Computed values

We ran G0W0@ωB97X-D3(BJ)//ωB97X-D3(BJ) on gaseous SiF2Br (name: bromodifluorosilyl radical) (remark: not checked against measurements) and found that its EB of occupied level 7 (numbered from the HOMO, degenerate levels grouped) is 16.5 eV, its EB of occupied level 8 (numbered from the HOMO, degenerate levels grouped) is 17.1 eV, its EB of occupied level 9 (numbered from the HOMO, degenerate levels grouped) is 17.3 eV, its EB of occupied level 10 (numbered from the HOMO, degenerate levels grouped) is 18.1 eV, its EB of occupied level 11 (numbered from the HOMO, degenerate levels grouped) is 19.8 eV and its EB of occupied level 12 (numbered from the HOMO, degenerate levels grouped) is 25.1 eV. We ran G0W0@ωB97X-D3(BJ)//ωB97X-D3(BJ) on gaseous HfF(OH)2 (name: fluorodihydroxohafnium) (remark: not checked against measurements) and found that its EB of occupied level 7 (numbered from the HOMO, degenerate levels grouped) is 17.7 eV, its EB of occupied level 8 (numbered from the HOMO, degenerate levels grouped) is 30.2 eV and its EB of occupied level 9 (numbered from the HOMO, degenerate levels grouped) is 34.6 eV. When gaseous triaz (name: the neutral radical of the 1,3-diisopropyltriazenido ligand) is calculated with G0W0@ωB97X-D3(BJ)//ωB97X-D3(BJ) (remark: not checked against measurements), the EB of occupied level 7 (numbered from the HOMO, degenerate levels grouped) is 12.5 eV, the EB of occupied level 8 (numbered from the HOMO, degenerate levels grouped) is 12.7 eV, the EB of occupied level 9 (numbered from the HOMO, degenerate levels grouped) is 13.6 eV, the EB of occupied level 10 (numbered from the HOMO, degenerate levels grouped) is 13.9 eV, the EB of occupied level 11 (numbered from the HOMO, degenerate levels grouped) is 13.9 eV and the EB of occupied level 12 (numbered from the HOMO, degenerate levels grouped) is 14.6 eV. When gaseous MoCl4Br (name: bromotetrachloromolybdenum) is calculated with G0W0@ωB97X-D3(BJ)//ωB97X-D3(BJ) (remark: not checked against measurements), the EB of occupied level 7 (numbered from the HOMO, degenerate levels grouped) is 11.6 eV, the EB of occupied level 8 (numbered from the HOMO, degenerate levels grouped) is 11.9 eV, the EB of occupied level 9 (numbered from the HOMO, degenerate levels grouped) is 13.0 eV, the EB of occupied level 10 (numbered from the HOMO, degenerate levels grouped) is 13.6 eV, the EB of occupied level 11 (numbered from the HOMO, degenerate levels grouped) is 13.8 eV and the EB of occupied level 12 (numbered from the HOMO, degenerate levels grouped) is 14.2 eV. We ran G0W0@ωB97X-D3(BJ)//ωB97X-D3(BJ) on gaseous c-C4F7 (name: heptafluorocyclobutyl radical) (remark: not checked against measurements) and found that its EB of occupied level 7 (numbered from the HOMO, degenerate levels grouped) is 16.8 eV, its EB of occupied level 8 (numbered from the HOMO, degenerate levels grouped) is 17.3 eV, its EB of occupied level 9 (numbered from the HOMO, degenerate levels grouped) is 17.9 eV, its EB of occupied level 10 (numbered from the HOMO, degenerate levels grouped) is 18.8 eV, its EB of occupied level 11 (numbered from the HOMO, degenerate levels grouped) is 19.7 eV and its EB of occupied level 12 (numbered from the HOMO, degenerate levels grouped) is 19.8 eV. We ran G0W0@ωB97X-D3(BJ)//ωB97X-D3(BJ) on gaseous Ti(NEtMe)4 (name: tetrakis(ethylmethylamido)titanium) (remark: not checked against measurements) and found that its EB of occupied level 7 (numbered from the HOMO, degenerate levels grouped) is 12.8 eV, its EB of occupied level 8 (numbered from the HOMO, degenerate levels grouped) is 13.6 eV, its EB of occupied level 9 (numbered from the HOMO, degenerate levels grouped) is 13.6 eV, its EB of occupied level 10 (numbered from the HOMO, degenerate levels grouped) is 14.5 eV, its EB of occupied level 11 (numbered from the HOMO, degenerate levels grouped) is 15.3 eV and its EB of occupied level 12 (numbered from the HOMO, degenerate levels grouped) is 15.7 eV. We ran G0W0@ωB97X-D3(BJ)//ωB97X-D3(BJ) on gaseous La(OH)2 (name: dihydroxolanthanum) (remark: not checked against measurements) and found that its EB of occupied level 7 (numbered from the HOMO, degenerate levels grouped) is 25.4 eV, its EB of occupied level 8 (numbered from the HOMO, degenerate levels grouped) is 25.6 eV and its EB of occupied level 9 (numbered from the HOMO, degenerate levels grouped) is 29.6 eV. When gaseous AsHBr (name: bromohydridoarsenic) is calculated with G0W0@ωB97X-D3(BJ)//ωB97X-D3(BJ) (remark: not checked against measurements), the EB of occupied level 7 (numbered from the HOMO, degenerate levels grouped) is 13.4 eV, the EB of occupied level 8 (numbered from the HOMO, degenerate levels grouped) is 19.1 eV, the EB of occupied level 9 (numbered from the HOMO, degenerate levels grouped) is 20.0 eV and the EB of occupied level 10 (numbered from the HOMO, degenerate levels grouped) is 24.6 eV. We ran G0W0@ωB97X-D3(BJ)//ωB97X-D3(BJ) on gaseous CrO2(OEt)2 (name: diethoxodioxochromium) (remark: not checked against measurements) and found that its EB of occupied level 7 (numbered from the HOMO, degenerate levels grouped) is 13.8 eV, its EB of occupied level 8 (numbered from the HOMO, degenerate levels grouped) is 14.0 eV, its EB of occupied level 9 (numbered from the HOMO, degenerate levels grouped) is 14.1 eV, its EB of occupied level 10 (numbered from the HOMO, degenerate levels grouped) is 14.4 eV, its EB of occupied level 11 (numbered from the HOMO, degenerate levels grouped) is 14.7 eV and its EB of occupied level 12 (numbered from the HOMO, degenerate levels grouped) is 15.0 eV. When gaseous Si(CH2tBu)(OMe)3 (name: trimethoxy(neopentyl)silane) is calculated with G0W0@ωB97X-D3(BJ)//ωB97X-D3(BJ), the EB of occupied level 7 (numbered from the HOMO, degenerate levels grouped) is 12.7 eV, the EB of occupied level 8 (numbered from the HOMO, degenerate levels grouped) is 12.9 eV, the EB of occupied level 9 (numbered from the HOMO, degenerate levels grouped) is 13.8 eV, the EB of occupied level 10 (numbered from the HOMO, degenerate levels grouped) is 15.0 eV, the EB of occupied level 11 (numbered from the HOMO, degenerate levels grouped) is 15.1 eV and the EB of occupied level 12 (numbered from the HOMO, degenerate levels grouped) is 15.4 eV. When gaseous Rh(C2H4)2 (name: bis(ethylene)rhodium) is calculated with G0W0@ωB97X-D3(BJ)//ωB97X-D3(BJ) (remark: not checked against measurements), the EB of occupied level 7 (numbered from the HOMO, degenerate levels grouped) is 11.5 eV, the EB of occupied level 8 (numbered from the HOMO, degenerate levels grouped) is 11.7 eV, the EB of occupied level 9 (numbered from the HOMO, degenerate levels grouped) is 12.9 eV, the EB of occupied level 10 (numbered from the HOMO, degenerate levels grouped) is 14.4 eV, the EB of occupied level 11 (numbered from the HOMO, degenerate levels grouped) is 14.8 eV and the EB of occupied level 12 (numbered from the HOMO, degenerate levels grouped) is 15.9 eV. We ran G0W0@ωB97X-D3(BJ)//ωB97X-D3(BJ) on gaseous As(O)H2 (name: dihydridooxoarsenic) (remark: not checked against measurements) and found that its EB of occupied level 7 (numbered from the HOMO, degenerate levels grouped) is 14.3 eV, its EB of occupied level 8 (numbered from the HOMO, degenerate levels grouped) is 14.5 eV, its EB of occupied level 9 (numbered from the HOMO, degenerate levels grouped) is 14.8 eV, its EB of occupied level 10 (numbered from the HOMO, degenerate levels grouped) is 20.0 eV, its EB of occupied level 11 (numbered from the HOMO, degenerate levels grouped) is 20.5 eV and its EB of occupied level 12 (numbered from the HOMO, degenerate levels grouped) is 28.8 eV. When gaseous NbOBr (name: bromooxoniobium) is calculated with G0W0@ωB97X-D3(BJ)//ωB97X-D3(BJ) (remark: not checked against measurements), the EB of occupied level 7 (numbered from the HOMO, degenerate levels grouped) is 12.6 eV, the EB of occupied level 8 (numbered from the HOMO, degenerate levels grouped) is 12.7 eV, the EB of occupied level 9 (numbered from the HOMO, degenerate levels grouped) is 12.9 eV, the EB of occupied level 10 (numbered from the HOMO, degenerate levels grouped) is 23.1 eV and the EB of occupied level 11 (numbered from the HOMO, degenerate levels grouped) is 27.2 eV. We ran G0W0@ωB97X-D3(BJ)//ωB97X-D3(BJ) on gaseous IrCp(CO)(PH3) (name: carbonyl(cyclopentadienyl)(phosphine)iridium) (remark: not checked against measurements) and found that its EB of occupied level 7 (numbered from the HOMO, degenerate levels grouped) is 12.3 eV, its EB of occupied level 8 (numbered from the HOMO, degenerate levels grouped) is 13.4 eV, its EB of occupied level 9 (numbered from the HOMO, degenerate levels grouped) is 14.0 eV, its EB of occupied level 10 (numbered from the HOMO, degenerate levels grouped) is 14.1 eV, its EB of occupied level 11 (numbered from the HOMO, degenerate levels grouped) is 14.2 eV and its EB of occupied level 12 (numbered from the HOMO, degenerate levels grouped) is 14.2 eV. When gaseous Ru(allyl)Cl(CO)3 (name: (allyl)tricarbonylchlororuthenium) is calculated with G0W0@ωB97X-D3(BJ)//ωB97X-D3(BJ) (remark: not checked against measurements), the EB of occupied level 7 (numbered from the HOMO, degenerate levels grouped) is 12.0 eV, the EB of occupied level 8 (numbered from the HOMO, degenerate levels grouped) is 14.0 eV, the EB of occupied level 9 (numbered from the HOMO, degenerate levels grouped) is 15.3 eV, the EB of occupied level 10 (numbered from the HOMO, degenerate levels grouped) is 16.2 eV, the EB of occupied level 11 (numbered from the HOMO, degenerate levels grouped) is 16.3 eV and the EB of occupied level 12 (numbered from the HOMO, degenerate levels grouped) is 16.6 eV. We ran G0W0@ωB97X-D3(BJ)//ωB97X-D3(BJ) on gaseous Ni(C2H4)(CO)3 (name: tricarbonyl(ethylene)nickel) (remark: not checked against measurements) and found that its EB of occupied level 7 (numbered from the HOMO, degenerate levels grouped) is 14.7 eV, its EB of occupied level 8 (numbered from the HOMO, degenerate levels grouped) is 14.9 eV, its EB of occupied level 9 (numbered from the HOMO, degenerate levels grouped) is 15.9 eV, its EB of occupied level 10 (numbered from the HOMO, degenerate levels grouped) is 16.2 eV, its EB of occupied level 11 (numbered from the HOMO, degenerate levels grouped) is 16.5 eV and its EB of occupied level 12 (numbered from the HOMO, degenerate levels grouped) is 18.9 eV. When gaseous (SiMe2O)3 (name: hexamethylcyclotrisiloxane) is calculated with G0W0@ωB97X-D3(BJ)//ωB97X-D3(BJ), the EB of occupied level 7 (numbered from the HOMO, degenerate levels grouped) is 13.9 eV, the EB of occupied level 8 (numbered from the HOMO, degenerate levels grouped) is 13.9 eV, the EB of occupied level 9 (numbered from the HOMO, degenerate levels grouped) is 14.2 eV, the EB of occupied level 10 (numbered from the HOMO, degenerate levels grouped) is 14.4 eV, the EB of occupied level 11 (numbered from the HOMO, degenerate levels grouped) is 14.8 eV and the EB of occupied level 12 (numbered from the HOMO, degenerate levels grouped) is 15.0 eV. We ran G0W0@ωB97X-D3(BJ)//ωB97X-D3(BJ) on gaseous SiCl3(NH2) (name: aminotrichlorosilane) and found that its EB of occupied level 7 (numbered from the HOMO, degenerate levels grouped) is 15.6 eV, its EB of occupied level 8 (numbered from the HOMO, degenerate levels grouped) is 17.9 eV and its EB of occupied level 9 (numbered from the HOMO, degenerate levels grouped) is 18.4 eV. We ran G0W0@ωB97X-D3(BJ)//ωB97X-D3(BJ) on gaseous TaF(NH2) (name: amidofluorotantalum) (remark: not checked against measurements; a ground state's spin is unsure) and found that its EB of occupied level 7 (numbered from the HOMO, degenerate levels grouped) is 15.9 eV, its EB of occupied level 8 (numbered from the HOMO, degenerate levels grouped) is 17.3 eV, its EB of occupied level 9 (numbered from the HOMO, degenerate levels grouped) is 26.7 eV and its EB of occupied level 10 (numbered from the HOMO, degenerate levels grouped) is 35.4 eV. We ran G0W0@ωB97X-D3(BJ)//ωB97X-D3(BJ) on gaseous PtO(OH)2 (name: dihydroxooxoplatinum) (remark: not checked against measurements) and found that its EB of occupied level 7 (numbered from the HOMO, degenerate levels grouped) is 15.0 eV, its EB of occupied level 8 (numbered from the HOMO, degenerate levels grouped) is 15.7 eV, its EB of occupied level 9 (numbered from the HOMO, degenerate levels grouped) is 18.2 eV, its EB of occupied level 10 (numbered from the HOMO, degenerate levels grouped) is 29.1 eV and its EB of occupied level 11 (numbered from the HOMO, degenerate levels grouped) is 31.7 eV. We ran G0W0@ωB97X-D3(BJ)//ωB97X-D3(BJ) on gaseous Ru(allyl)2(cod) (name: bis(allyl)(1,5-cyclooctadiene)ruthenium) (remark: not checked against measurements) and found that its EB of occupied level 7 (numbered from the HOMO, degenerate levels grouped) is 9.5 eV, its EB of occupied level 8 (numbered from the HOMO, degenerate levels grouped) is 10.3 eV, its EB of occupied level 9 (numbered from the HOMO, degenerate levels grouped) is 11.0 eV, its EB of occupied level 10 (numbered from the HOMO, degenerate levels grouped) is 11.3 eV, its EB of occupied level 11 (numbered from the HOMO, degenerate levels grouped) is 12.0 eV and its EB of occupied level 12 (numbered from the HOMO, degenerate levels grouped) is 12.2 eV. We ran G0W0@ωB97X-D3(BJ)//ωB97X-D3(BJ) on gaseous CoCl2(NH3) (name: amminedichlorocobalt) (remark: not checked against measurements) and found that its EB of occupied level 7 (numbered from the HOMO, degenerate levels grouped) is 11.6 eV, its EB of occupied level 8 (numbered from the HOMO, degenerate levels grouped) is 11.7 eV, its EB of occupied level 9 (numbered from the HOMO, degenerate levels grouped) is 11.8 eV, its EB of occupied level 10 (numbered from the HOMO, degenerate levels grouped) is 11.9 eV, its EB of occupied level 11 (numbered from the HOMO, degenerate levels grouped) is 12.8 eV and its EB of occupied level 12 (numbered from the HOMO, degenerate levels grouped) is 12.9 eV. When gaseous MnBr(CO) (name: bromo(carbonyl)manganese) is calculated with G0W0@ωB97X-D3(BJ)//ωB97X-D3(BJ) (remark: not checked against measurements), the EB of occupied level 7 (numbered from the HOMO, degenerate levels grouped) is 11.3 eV, the EB of occupied level 8 (numbered from the HOMO, degenerate levels grouped) is 11.5 eV, the EB of occupied level 9 (numbered from the HOMO, degenerate levels grouped) is 11.6 eV, the EB of occupied level 10 (numbered from the HOMO, degenerate levels grouped) is 12.1 eV, the EB of occupied level 11 (numbered from the HOMO, degenerate levels grouped) is 12.2 eV and the EB of occupied level 12 (numbered from the HOMO, degenerate levels grouped) is 15.7 eV. When gaseous PdF4 (name: palladium tetrafluoride) is calculated with G0W0@ωB97X-D3(BJ)//ωB97X-D3(BJ) (remark: not checked against measurements), the EB of occupied level 7 (numbered from the HOMO, degenerate levels grouped) is 15.0 eV, the EB of occupied level 8 (numbered from the HOMO, degenerate levels grouped) is 15.3 eV, the EB of occupied level 9 (numbered from the HOMO, degenerate levels grouped) is 16.2 eV, the EB of occupied level 10 (numbered from the HOMO, degenerate levels grouped) is 16.5 eV, the EB of occupied level 11 (numbered from the HOMO, degenerate levels grouped) is 18.2 eV and the EB of occupied level 12 (numbered from the HOMO, degenerate levels grouped) is 18.5 eV. When gaseous SOF2 (name: thionyl fluoride) is calculated with G0W0@ωB97X-D3(BJ)//ωB97X-D3(BJ), the EB of occupied level 7 (numbered from the HOMO, degenerate levels grouped) is 19.2 eV. When gaseous La(tBu)Cl2 (name: (tert-butyl)dichlorolanthanum) is calculated with G0W0@ωB97X-D3(BJ)//ωB97X-D3(BJ) (remark: not checked against measurements), the EB of occupied level 7 (numbered from the HOMO, degenerate levels grouped) is 13.6 eV, the EB of occupied level 8 (numbered from the HOMO, degenerate levels grouped) is 14.0 eV, the EB of occupied level 9 (numbered from the HOMO, degenerate levels grouped) is 14.4 eV, the EB of occupied level 10 (numbered from the HOMO, degenerate levels grouped) is 15.6 eV, the EB of occupied level 11 (numbered from the HOMO, degenerate levels grouped) is 18.2 eV and the EB of occupied level 12 (numbered from the HOMO, degenerate levels grouped) is 22.7 eV. When gaseous Hf(OEt)3 (name: triethoxohafnium) is calculated with G0W0@ωB97X-D3(BJ)//ωB97X-D3(BJ) (remark: not checked against measurements), the EB of occupied level 7 (numbered from the HOMO, degenerate levels grouped) is 13.6 eV, the EB of occupied level 8 (numbered from the HOMO, degenerate levels grouped) is 14.2 eV, the EB of occupied level 9 (numbered from the HOMO, degenerate levels grouped) is 14.4 eV, the EB of occupied level 10 (numbered from the HOMO, degenerate levels grouped) is 15.5 eV, the EB of occupied level 11 (numbered from the HOMO, degenerate levels grouped) is 15.7 eV and the EB of occupied level 12 (numbered from the HOMO, degenerate levels grouped) is 16.0 eV. When gaseous BBr3(PMe3) (name: tribromo(trimethylphosphine)boron) is calculated with G0W0@ωB97X-D3(BJ)//ωB97X-D3(BJ), the EB of occupied level 7 (numbered from the HOMO, degenerate levels grouped) is 15.4 eV, the EB of occupied level 8 (numbered from the HOMO, degenerate levels grouped) is 15.4 eV, the EB of occupied level 9 (numbered from the HOMO, degenerate levels grouped) is 16.0 eV, the EB of occupied level 10 (numbered from the HOMO, degenerate levels grouped) is 16.7 eV and the EB of occupied level 11 (numbered from the HOMO, degenerate levels grouped) is 19.5 eV. We ran G0W0@ωB97X-D3(BJ)//ωB97X-D3(BJ) on gaseous RhFCl (name: chlorofluororhodium) (remark: not checked against measurements) and found that its EB of occupied level 7 (numbered from the HOMO, degenerate levels grouped) is 13.4 eV, its EB of occupied level 8 (numbered from the HOMO, degenerate levels grouped) is 13.6 eV, its EB of occupied level 9 (numbered from the HOMO, degenerate levels grouped) is 14.2 eV, its EB of occupied level 10 (numbered from the HOMO, degenerate levels grouped) is 15.7 eV, its EB of occupied level 11 (numbered from the HOMO, degenerate levels grouped) is 16.8 eV and its EB of occupied level 12 (numbered from the HOMO, degenerate levels grouped) is 25.1 eV. We ran G0W0@ωB97X-D3(BJ)//ωB97X-D3(BJ) on gaseous AlMe(NH2) (name: amido(methyl)aluminium) (remark: not checked against measurements) and found that its EB of occupied level 7 (numbered from the HOMO, degenerate levels grouped) is 14.8 eV, its EB of occupied level 8 (numbered from the HOMO, degenerate levels grouped) is 16.3 eV, its EB of occupied level 9 (numbered from the HOMO, degenerate levels grouped) is 22.0 eV and its EB of occupied level 10 (numbered from the HOMO, degenerate levels grouped) is 26.0 eV. We ran G0W0@ωB97X-D3(BJ)//ωB97X-D3(BJ) on gaseous MoOFCl (name: chlorofluorooxomolybdenum) (remark: not checked against measurements) and found that its EB of occupied level 7 (numbered from the HOMO, degenerate levels grouped) is 13.1 eV, its EB of occupied level 8 (numbered from the HOMO, degenerate levels grouped) is 14.0 eV, its EB of occupied level 9 (numbered from the HOMO, degenerate levels grouped) is 14.3 eV, its EB of occupied level 10 (numbered from the HOMO, degenerate levels grouped) is 14.5 eV, its EB of occupied level 11 (numbered from the HOMO, degenerate levels grouped) is 14.8 eV and its EB of occupied level 12 (numbered from the HOMO, degenerate levels grouped) is 15.2 eV. We ran G0W0@ωB97X-D3(BJ)//ωB97X-D3(BJ) on gaseous RhCp(C2H4) (name: (cyclopentadienyl)(ethylene)rhodium) (remark: not checked against measurements) and found that its EB of occupied level 7 (numbered from the HOMO, degenerate levels grouped) is 10.6 eV, its EB of occupied level 8 (numbered from the HOMO, degenerate levels grouped) is 12.3 eV, its EB of occupied level 9 (numbered from the HOMO, degenerate levels grouped) is 13.3 eV, its EB of occupied level 10 (numbered from the HOMO, degenerate levels grouped) is 13.6 eV, its EB of occupied level 11 (numbered from the HOMO, degenerate levels grouped) is 14.2 eV and its EB of occupied level 12 (numbered from the HOMO, degenerate levels grouped) is 15.3 eV.